Computed values

At the SCAN level, Sc$_3$Sn (space group Pm$\bar{3}$m, No. 221) shows a volume of 22.7 Å^3/atom.

At the hybrid DFT (HSE06) level, Ni5PdGe3 (space group Amm2) (remark: doubtful: it relaxed to a cell whose proportions differ from the given one's by over 8%) shows a volume of 12.3 Å^3/atom.